According to PBE0-D3(BJ)/SMD//B3LYP-D4, aqueous-phase Si–Cl bond breaking induced by the OH⁻ ion in Si(SiH3)3–Cl (model cluster for halogen-etched silicon) (with 6 extra water molecules treated explicitly, 1 mol L⁻¹ etchant, direct pathway involving no adduct) (remark: this method missed its lab check; no saddle was found, so a constrained structure stands in for it) has a ΔG_TS vs. isolated reactants (Si–O formation + Si–Cl scission + H transfer, T = 25 °C) of 30.6 kJ/mol.
At the rev-vdW-DF2 level, the band of the C-C stretch of CH bonded to two C and Ru (mixed with the bend of CH bonded to two C and Ru; 2 modes per cell) at the reacting site after the step N-H* + Ru(EtCp)(dmpd) → N-Ru(EtCp)* + Hdmpd (dmpd = 2,4-dimethylpentadienyl) on β-Si3N4(0001) with 6.0 NH2 and 6.0 NH per nm² (1.5 nm² cell) (remark: the product may have lower forms) shows an average interatomic distance in the bonds that stretch of 1.442 Å.
At the HSEsol level, a defect pair of a calcium atom occupying a gallium lattice site and interstitial lithium in beta-Ga2O3 (C2/m, no. 12) (charge-state-specific ground-state geometry) (remark: not checked against measurements) shows a defect relaxation volume for q = 0 of 18.0 Å^3, a rate of change of formation energy with (001) in-plane biaxial tensile strain at charge 0 of -393 meV/% and a dE_f/dε (uniaxial stress ∥ [100], tensile ε > 0, q = 0) of -157 meV/%.
According to HSE06, a defect pair of a tin atom occupying a hafnium lattice site and the oxygen self-interstitial in monoclinic HfO2 (P21/c, no. 14) (charge -1, spin 1/2, about C1 symmetry, nucleus: Sn with 7 O at 2.03 to 2.29 Å, part of the defect, 3.62 Å from the atom with the most spin) (remark: this charge is never the stable one; the isotropic part lacks core polarization) has a smallest-magnitude principal value of the ¹¹⁹Sn hyperfine tensor of 0.64 MHz, an intermediate-magnitude principal value of the ¹¹⁹Sn hyperfine tensor of 2.12 MHz and a principal ¹¹⁹Sn hyperfine coupling constant of largest magnitude of 2.20 MHz.
At the PBEsol on r2SCAN geometries level, an extra Sb atom in amorphous Cu50Zr50 (relaxed from the largest voids, mean over sites) (remark: the same calculation in r2SCAN missed its lab check; a learned potential made the glass; other atoms move most in some hops; single hops understate the barrier to diffusion) shows a lowest barrier for a single hop of 1.00 eV.
At the r²SCAN level, a Ga atom (bonded to 5 O; 3.02 Å from the defect) at an O vacancy holding one H (charge -1; as H on metal; the missing O was bonded to 3 In and 1 Zn; nearest metals In at 2.1 Å, Zn at 2.3 Å, In at 2.4 Å, In at 2.4 Å and In at 3.1 Å) in a-InGaZnO (In:Ga:Zn = 1:3:6) (remark: such values missed their lab check; a learned potential made the glass; it may ionize in a larger cell; metals trap two of the electrons, and in HSE06 such forms are almost never as stable as charge +1) shows a C_Q (e²qQ/h) of ⁷¹Ga of 18.0 MHz and an EFG asymmetry parameter η of 0.89.
According to RPBE on r2SCAN geometries, vacancy-mediated migration of iron in hexagonal NbB2 (P6/mmm, no. 191) (Nb-site substitutional–vacancy pair, vacancy also on the Nb site) (remark: not checked against measurements; an upper bound; activation energies built on it missed their lab check) has an in-plane migration barrier, (001) plane of 4.55 eV, an upper bound on the migration barrier for three-dimensional diffusion of 6.29 eV and a maximum saddle-point energy of the dopant-moving jumps, with the lowest dopant–vacancy pair as zero of 1.36 eV.
According to harmonic transition-state theory on r2SCAN+rVV10//rev-vdW-DF2, the reaction SiHCl3* → SiCl3* + H* on Si-terminated NiSi2(111) precovered with 15.6 Si per nm² (1.15 nm² cell) (remark: the same calculation in rev-vdW-DF2 missed its lab check on clean surfaces' barriers; may be too fast, as any rise to the separated fragments isn't counted) has a log10 of the rate constant of the forward reaction in s⁻¹ at 200 °C of 4.6, a log10 of the rate constant of the forward reaction in s⁻¹ at 300 °C of 5.9, a log10 of the rate constant of the forward reaction in s⁻¹ at 400 °C of 6.8 and a log₁₀ of the surface reaction probability per collision from the gas phase at 300 °C of -7.2.
According to TASK, V_Al near the interface of coherently strained Al0.5Ga0.5N on GaN(0001) (3.5 Å from interface 2 into the Al0.5Ga0.5N facing the N-polar (000-1) face of GaN, bonded to 4 N) (remark: one site in one model; the defect moves or rebonds away from this site; not converged with the cell's size; a broken-symmetry spin state; the same calculation in HSE06 missed its lab check) has an effective correlation energy U (negative for negative-U behavior), charge state +2 of -0.76 eV.
At the LDA on PBEsol geometries level, randomly placed interstitial B atoms in RuAl (Pm-3m) (6.1 per 100 lattice sites) shows an electronic density of states at the Fermi energy, N(E_F) of 0.61 states/(eV atom).
At the HSE06 level, a cobalt atom occupying a silicon lattice site in 3C-SiC (3C polytype, charge 0, spin 1/2, about Cs symmetry, nucleus: C with 3 Si at 1.86 to 1.90 Å and 1 Co at 1.93 Å, 1.93 Å from the atom with the most spin) shows a carbon-13 contact hyperfine coupling of -36.8 MHz, a b(¹³C) (where A∥ = a + 2b) of -13.1 MHz, a Voronoi atomic spin population ρ of -0.140 electrons, a N_s↑ − N_s↓ in the atom's PAW sphere of -0.008 electrons and a p-orbital spin population in the atom's PAW sphere of -0.086 electrons.
At the r²SCAN level, Ag on Si's site in Mo3Si (Pm-3n) shows an Ag Bader charge of -0.74 e, an atomic magnetic moment of silver of 0 μB, a relaxation volume ΔV_rel of 4.8 Å^3 and a shortest Ag-Mo interatomic distance of 2.78 Å.